| Crystal | Case | Functional | Remark | Result |
|---|---|---|---|---|
| TiN(111) fully covered by F atoms sitting where the next N layer would be | reaction F* + Hf(NMe2)4 → NMe2* + HfF(NMe2)3 (Hf(NMe2)4 = tetrakis(dimethylamido)hafnium), A = 0.93 nm² per cell | rev-vdW-DF2//r²SCAN+rVV10 | r2SCAN+rVV10 missed its lab check on barriers; crowded by its periodic images; the saddle may be that of another motion | activation barrier from the adsorbed state 1.77 eV; saddle-point energy relative to the isolated reactants 1.21 eV |
| clean (111) facet of Cu | reaction [C5H7O2]* + Ru(chd)(CO)3 → [C5H7O2]Ru(chd)(CO)2* + CO (Ru(chd)(CO)3 = tricarbonyl(1,3-cyclohexadiene)ruthenium) at a full inhibitor layer of acetylacetone (enol) (bound by Hacac → C5H7O2* + ½ H2; 2.7 per nm²), 1.48 nm² surface unit cell, gas-phase pressure of 10 Pa | transition-state theory on r²SCAN+rVV10 | not checked against measurements; a structure isn't fully relaxed; from a constrained structure, not a true saddle; with estimated vibrations | log10 A (s⁻¹), reaction from the adsorbed state, 250 °C 14.1; log10 of the rate constant from the adsorbed state in s⁻¹ at 250 °C -6.4 |
| clean (110) facet of W | reaction SiH3(NSi2H6) → SiH2(NSi2H6)* + H* at a full inhibitor layer of butanethiol (bound by BuSH → C4H9S* + ½ H2; 6.1 per nm²), less one molecule per cell,, A = 1.48 nm² per cell | r²SCAN+rVV10 | not checked against measurements; other bonds change too; the reference layer relaxed to a lower form | energy change of reaction from isolated reactants to adsorbed products -2.14 eV |
| bare Ru(0001) | reaction C5H9O2* + H2 → tBuCOOH + H* at a full inhibitor layer of pivalic acid (bound by tBuCOOH → C5H9O2* + ½ H2; 3.8 per nm²), 1.57 nm² cell, gas at 10 Pa | transition-state theory on rev-vdW-DF2//r²SCAN+rVV10 | r2SCAN+rVV10 missed its lab check on layers' densities and losses | log10 of the back-reaction rate constant in s⁻¹ at 250 °C 9.8; Arrhenius activation energy for desorption of the gaseous product at 250 °C 0.78 eV; decadic logarithm of the rate constant for release of the gaseous product from the surface in s⁻¹ at 250 °C 11.4; log10 of the reactive uptake coefficient at 250 °C -4.0 |
| Si(100)-(2×1) surface with one NH$_2$ and one H per dimer and all NH$_2$ groups aligned on one side of the row | reaction N-H* + Ru(dmbd)(CO)3 → N-Ru(CO)3(dmbd·H)* (Ru(dmbd)(CO)3 = tricarbonyl(2,3-dimethylbutadiene)ruthenium), A = 1.18 nm² per cell | rev-vdW-DF2//r²SCAN+rVV10 | not checked against measurements | energy change of reaction from isolated reactants to adsorbed products 0.63 eV |
| methylated amorphous SiO2 (a model of SiOCH), with 2.8 Si-CH3 and 1.4 OH per nm² | reaction [C7H17NO2Si]H* + Ru(EtCp)2 → [C7H17NO2Si]Ru(EtCp)* + EtCpH (Ru(EtCp)2 = bis(ethylcyclopentadienyl)ruthenium) at a full inhibitor layer of (3-aminopropyl)triethoxysilane (bound by APTES + H* → SiC7H18NO2* + C2H6O; 0.7 per nm²), 1.45 nm² cell | rev-vdW-DF2//r²SCAN+rVV10 | not checked against measurements; an unconfirmed saddle; one patch of a glass that a learned potential made; the slab may have a lower form | saddle-point energy relative to the isolated reactants 1.36 eV; activation barrier from the adsorbed state 2.12 eV |
| a-HfO$_2$ with a surface OH coverage of 6.7 per nm² | reaction SiH3Cl → SiH3* + Cl*, A = 1.19 nm² per cell | optB88-vdW//r²SCAN+rVV10 | not checked against measurements; one patch of a glass that a learned potential made; other bonds change too | energy change of reaction from isolated reactants to adsorbed products -1.38 eV |
| amorphous Al2O3 with 7.2 F per nm² | reaction MoCl5 → MoCl4* + Cl*, 1.11 nm² cell, gas at 10 Pa | transition-state theory on rev-vdW-DF2//r²SCAN+rVV10 | this method missed its lab check on sticking probabilities; includes a rearrangement of the surface; one patch of a glass that a learned potential made; the adsorbed molecule has a nearly broken bond; the product can fall back, so it assumes a further step that takes 1 s; the saddle may be that of another motion; the slab has a lower form; with estimated vibrations | log10 of the net rate per site in s⁻¹ at 150 °C, ignoring competing reactions -6.9; log10 of the net rate per site in s⁻¹ at 250 °C, ignoring competing reactions -7.0; log10 of the net rate per site in s⁻¹ at 350 °C, ignoring competing reactions -8.3; log10 of the net rate per site in s⁻¹ at 450 °C, ignoring competing reactions -9.2 |
| a-Si$_3$N$_4$ slab terminated by NH$_2$ (4.3 nm⁻²) and NH (4.3 nm⁻²) | reaction N-H* + Hf(NMe2)4 → N-Hf(NMe2)3* + HNMe2 (Hf(NMe2)4 = tetrakis(dimethylamido)hafnium) at a full inhibitor layer of phenol (bound by phenol → C6H5O* + H*; 1.7 per nm²), 1.16 nm² surface unit cell, gas-phase pressure of 10 Pa | transition-state theory on rev-vdW-DF2//r²SCAN+rVV10 | not checked against measurements; its edge-sharing tetrahedra may be unusually reactive; one patch of a glass that a learned potential made; the slab has a lower form; with estimated vibrations | log10 of the net rate per site in s⁻¹ at 150 °C, ignoring competing reactions -4.0; log10 of the net rate per site in s⁻¹ at 250 °C, ignoring competing reactions -4.2; log10 of the net rate per site in s⁻¹ at 350 °C, ignoring competing reactions -4.3 |
| a-InGaZnO$_4$ with a surface OH coverage of 6.9 per nm² | reaction O-H* + MoOCl4 → O-MoOCl3* + HCl, A = 1.16 nm² per cell | HSE06-D3(BJ)//r²SCAN+rVV10 | r2SCAN+rVV10 missed its lab check on barriers; a higher saddle may lie on the way; an unconfirmed saddle; one patch of a glass that a learned potential made; the slab has a lower form | saddle-point energy relative to the isolated reactants -0.91 eV |
| bare Co(0001) | reaction CoCp(CO)2 → Co(C5H5)(CO)* + CO* (CoCp(CO)2 = dicarbonyl(cyclopentadienyl)cobalt) at a full inhibitor layer of aniline (bound by aniline → C6H6N* + ½ H2; 2.0 per nm²), less one molecule per cell,, 1.47 nm² cell, gas at 10 Pa | transition-state theory on optB88-vdW//r²SCAN+rVV10 | not checked against measurements; from a constrained structure, not a true saddle; with estimated vibrations | log10 of the net rate per site in s⁻¹ at 150 °C, ignoring competing reactions 4.3; log10 of the net rate per site in s⁻¹ at 250 °C, ignoring competing reactions 4.2; log10 of the net rate per site in s⁻¹ at 350 °C, ignoring competing reactions 4.2 |
| native-oxide model for ruthenium consisting of a disordered RuO$_2$ layer on Ru(0001) with 3.8 OH per square nanometre | reaction Ru(tmm)(CO)3 → Ru(tmm)(CO)2* + CO (Ru(tmm)(CO)3 = tricarbonyl(trimethylenemethane)ruthenium) at a full inhibitor layer of pyridine (bound by pyridine → pyridine*; 1.9 per nm²), less one molecule per cell,, 1.57 nm² surface unit cell, gas-phase pressure of 10 Pa | transition-state theory on r²SCAN+rVV10 | not checked against measurements; from a constrained structure, not a true saddle; one patch of a glass that a learned potential made; the products lie above the transition state; with estimated vibrations | log10 A (s⁻¹), reaction from the adsorbed state, 250 °C 13.4; log10 of the reactive uptake coefficient at 250 °C -4.6 |